Crystal & System & Method & Remark & ¹⁷O quadrupolar coupling constant C_Q [MHz] & Quadrupolar asymmetry parameter ηQ \\
\hline
low-density amorphous InGaZnO₄ (4.75 g/cm³) & O atom (bonded to 2 In and 1 Ga; to 2 In, 1 Ga and 1 Zn without the defect; 2.91 Å from the defect) at interstitial H (charge -1; as H on metal; nearest metals Ga at 1.6 Å, In at 2.9 Å, Zn at 2.9 Å, In at 3.1 Å and Zn at 3.1 Å) & r²SCAN & such values missed their lab check; a learned potential made the glass; the structure isn't a minimum in HSE06; usually not the lowest form at this charge; includes a lasting rearrangement of the glass & 4.54 & 0.51 \\